| Compound | Case | Method | Remark | Energy relative to the bulk rutile (P42/mnm) phase without strain [meV per cation] | Energy of the equally strained crystal that it was cut from relative to the bulk rutile (P42/mnm) phase without strain [meV per cation] |
|---|---|---|---|---|---|
| a free-standing (100) film of 6 cation layers cut from brookite (Pbca) TiO2 | indexed on a 9.2 × 5.4 × 5.1 Å cell, at +2% biaxial strain, bare | PBEsol on r²SCAN+rVV10 geometries | not checked against measurements; these methods wrongly put other TiO2 phases below rutile | 237.2 | -19.4 |